DFT results

Task: estimate the r2SCAN, against HSE06's band edges result for substitutional As on the Se site in SrLa2Se4 (I-42d).
Answer: defect's donor level, below the conduction-band bottom 1.58 eV, defect's acceptor level, above the valence-band top 1.09 eV, defect's deepest level, from the nearer band edge 1.09 eV, peak energy of the acceptor's emission 1.07 eV and defect's classical barrier to capture 0.53 eV

Task: estimate the r2SCAN+rVV10 result for the neutral Ag vacancy in Ag4PbMg13In2Te20 (I-4) (Ag-rich).
Answer: formation energy 1.15 eV

Q: What does band alignment in G0W0 (on r2SCAN's bands) give for the (0001) surface plane of Cd(OH)F (cadmium hydroxide fluoride) (P-3m1)?
A: The ionisation energy by G0W0 is 9.85 eV and the electron affinity by G0W0 at the most stable face is 4.95 eV.

Task: estimate the DFT-r2SCAN result for BaSc5Ru4 (P4/nmm).
Answer: formation energy -0.46 eV per atom

Q: What does DFT-r2SCAN give for the (10-14) surface plane of neodymium aluminum oxide perovskite (R-3c) (remark: 4f levels left out)?
A: The ionization energy is 6.64 eV.

Task: estimate the r2SCAN+U+rVV10 result for the (101) surface of CuO (P42/mmc).
Answer: surface energy 1.25 J/m²

Task: estimate the DFT-r2SCAN result for Ag2InBSe4 (I-4).
Answer: density 5.81 g/cm³, energy above competing phases 32 meV/atom and cohesive energy 3.38 eV/atom

Task: estimate the r2SCAN+rVV10 result for CsBaMgF5 (P4/nmm).
Answer: mean surface energy of the equilibrium shape 0.36 J/m², share of the equilibrium shape on its main form of face 57 %, flatness of the equilibrium shape 2.85, elongation of the equilibrium shape 1, sphericity of the equilibrium shape 0.76 and formation energy of a 5 nm particle -3.750 eV per atom

Task: estimate the DFT-r2SCAN result for ZrO (zirconium(II) oxide) (C2/m).
Answer: bulk modulus 176 GPa

Task: estimate the DFT-r2SCAN result for Ta3Au2C (P3m1).
Answer: density 16.44 g/cm³, energy above competing phases 110 meV/atom, cohesive energy 6.68 eV/atom and states at Fermi level 0.86 per eV per atom

Q: What does DFT-r2SCAN give for Na3Ga3SiSe8 (P4/nbm)?
A: The formation energy is -0.92 eV per atom.

Task: estimate the DFT-r2SCAN result for TbHoIn2O6 (Pmc2_1).
Answer: volume 12.9 Å³ per atom

Task: estimate the G0W0 with spin-orbit coupling result for AgIn(CO3)2 (P63/m).
Answer: calculated band gap 5.12 eV

Task: estimate the DFT-r2SCAN result for Ru3Nb5O16 (Cmm2).
Answer: volume 11.4 Å³ per atom

Q: What does DFT-r2SCAN give for the (100) surface of RbGa3O5 (Pbcm)?
A: The surface energy is 0.55 J/m².

Task: estimate the r2SCAN+rVV10 result for Cs3Bi2Cu3O6 (R-3m).
Answer: calculated band gap 1.51 eV

Task: estimate the HSE06, as a correction to r2SCAN result for the (10-12) surface plane of Rb2ScInO4 (P-3m1) (remark: about 0.8 eV less on a face of like energy).
Answer: ionisation energy by HSE06 at the most stable face 5.45 eV and electron affinity by HSE06 1.21 eV

Task: estimate the r2SCAN+rVV10 result for TlMoSe2 (P6_3/mmc).
Answer: density 8.51 g/cm³, energy above competing phases 79 meV/atom, cohesive energy 3.96 eV/atom and states at Fermi level 0.45 per eV per atom

Task: estimate the HSEsol result for CaTh3CN3 (Pm-3m).
Answer: formation energy -1.29 eV per atom

Q: What does DFT-HSE06 give for Mn5Sc2O8 (Cmmm)?
A: The formation energy is -2.44 eV per atom.

Q: What does DFT-r2SCAN give for the (110) surface plane of Ta2FeOsAl2 (C2/m)?
A: The surface energy is 2.45 J/m².

Task: estimate the DFT-r2SCAN result for TiNb4S4 (R-3m).
Answer: magnetic moment 0.00 μB per atom

Task: estimate the DFT-r2SCAN result for Zr2VAl3 (P4/mmm).
Answer: shear modulus 54 GPa and Young's modulus 139 GPa

Q: What does DFT-r2SCAN give for Tl3TaO4 (Imm2)?
A: The volume is 21.5 Å³ per atom.